Calculated properties

G0W0@ωB97X-D3(BJ)//ωB97X-D3(BJ) run on gaseous TaF5(AsH3), name: (arsine)pentafluorotantalum (remark: not checked against measurements) finished: electron binding energy of occupied level 1, numbered downward from the highest with degenerate levels taken together = 11.9 eV, electron binding energy of occupied level 2, numbered downward from the highest with degenerate levels taken together = 14.2 eV, electron binding energy of occupied level 3, numbered downward from the highest with degenerate levels taken together = 14.6 eV, electron binding energy of occupied level 4, numbered downward from the highest with degenerate levels taken together = 14.8 eV, electron binding energy of occupied level 5, numbered downward from the highest with degenerate levels taken together = 15.1 eV, electron binding energy of occupied level 6, numbered downward from the highest with degenerate levels taken together = 15.5 eV
G0W0@ωB97X-D3(BJ)//ωB97X-D3(BJ) run on gaseous Se(SMe)2, name: bis(methanethiolato)selenium finished: electron binding energy of occupied level 1, numbered downward from the highest with degenerate levels taken together = 8.7 eV, electron binding energy of occupied level 2, numbered downward from the highest with degenerate levels taken together = 9.3 eV, electron binding energy of occupied level 3, numbered downward from the highest with degenerate levels taken together = 11.7 eV, electron binding energy of occupied level 4, numbered downward from the highest with degenerate levels taken together = 12.7 eV, electron binding energy of occupied level 5, numbered downward from the highest with degenerate levels taken together = 13.8 eV, electron binding energy of occupied level 6, numbered downward from the highest with degenerate levels taken together = 15.1 eV
G0W0@ωB97X-D3(BJ)//ωB97X-D3(BJ) run on gaseous CoCp(N2), name: (cyclopentadienyl)(dinitrogen)cobalt (remark: not checked against measurements) finished: electron binding energy of occupied level 1, numbered downward from the highest with degenerate levels taken together = 7.0 eV, electron binding energy of occupied level 2, numbered downward from the highest with degenerate levels taken together = 7.4 eV, electron binding energy of occupied level 3, numbered downward from the highest with degenerate levels taken together = 7.4 eV, electron binding energy of occupied level 4, numbered downward from the highest with degenerate levels taken together = 7.8 eV, electron binding energy of occupied level 5, numbered downward from the highest with degenerate levels taken together = 8.5 eV, electron binding energy of occupied level 6, numbered downward from the highest with degenerate levels taken together = 8.7 eV
G0W0@ωB97X-D3(BJ)//ωB97X-D3(BJ) run on gaseous MoH3, name: molybdenum trihydride (remark: not checked against measurements) finished: electron binding energy of occupied level 1, numbered downward from the highest with degenerate levels taken together = 9.0 eV, electron binding energy of occupied level 2, numbered downward from the highest with degenerate levels taken together = 9.2 eV, electron binding energy of occupied level 3, numbered downward from the highest with degenerate levels taken together = 11.0 eV, electron binding energy of occupied level 4, numbered downward from the highest with degenerate levels taken together = 11.4 eV, electron binding energy of occupied level 5, numbered downward from the highest with degenerate levels taken together = 11.4 eV, electron binding energy of occupied level 6, numbered downward from the highest with degenerate levels taken together = 11.7 eV
G0W0@ωB97X-D3(BJ)//ωB97X-D3(BJ) run on gaseous MoO2Cl(OtBu), name: (tert-butoxo)chlorodioxomolybdenum (remark: not checked against measurements) finished: electron binding energy of occupied level 1, numbered downward from the highest with degenerate levels taken together = 11.2 eV, electron binding energy of occupied level 2, numbered downward from the highest with degenerate levels taken together = 11.4 eV, electron binding energy of occupied level 3, numbered downward from the highest with degenerate levels taken together = 11.5 eV, electron binding energy of occupied level 4, numbered downward from the highest with degenerate levels taken together = 11.9 eV, electron binding energy of occupied level 5, numbered downward from the highest with degenerate levels taken together = 12.6 eV, electron binding energy of occupied level 6, numbered downward from the highest with degenerate levels taken together = 13.2 eV
G0W0@ωB97X-D3(BJ)//ωB97X-D3(BJ) run on gaseous HfCp, name: (cyclopentadienyl)hafnium (remark: not checked against measurements) finished: electron binding energy of occupied level 1, numbered downward from the highest with degenerate levels taken together = 6.0 eV, electron binding energy of occupied level 2, numbered downward from the highest with degenerate levels taken together = 6.0 eV, electron binding energy of occupied level 3, numbered downward from the highest with degenerate levels taken together = 6.5 eV, electron binding energy of occupied level 4, numbered downward from the highest with degenerate levels taken together = 9.5 eV, electron binding energy of occupied level 5, numbered downward from the highest with degenerate levels taken together = 13.5 eV, electron binding energy of occupied level 6, numbered downward from the highest with degenerate levels taken together = 13.8 eV
G0W0@ωB97X-D3(BJ)//ωB97X-D3(BJ) run on gaseous IrH2Cl2, name: dichlorodihydridoiridium (remark: not checked against measurements) finished: electron binding energy of occupied level 1, numbered downward from the highest with degenerate levels taken together = 9.3 eV, electron binding energy of occupied level 2, numbered downward from the highest with degenerate levels taken together = 9.6 eV, electron binding energy of occupied level 3, numbered downward from the highest with degenerate levels taken together = 10.0 eV, electron binding energy of occupied level 4, numbered downward from the highest with degenerate levels taken together = 10.9 eV, electron binding energy of occupied level 5, numbered downward from the highest with degenerate levels taken together = 11.4 eV, electron binding energy of occupied level 6, numbered downward from the highest with degenerate levels taken together = 11.5 eV
G0W0@ωB97X-D3(BJ)//ωB97X-D3(BJ) run on gaseous TiBr3, name: titanium tribromide (remark: not checked against measurements) finished: electron binding energy of occupied level 1, numbered downward from the highest with degenerate levels taken together = 9.5 eV, electron binding energy of occupied level 2, numbered downward from the highest with degenerate levels taken together = 10.8 eV, electron binding energy of occupied level 3, numbered downward from the highest with degenerate levels taken together = 11.5 eV, electron binding energy of occupied level 4, numbered downward from the highest with degenerate levels taken together = 11.6 eV, electron binding energy of occupied level 5, numbered downward from the highest with degenerate levels taken together = 12.3 eV, electron binding energy of occupied level 6, numbered downward from the highest with degenerate levels taken together = 12.9 eV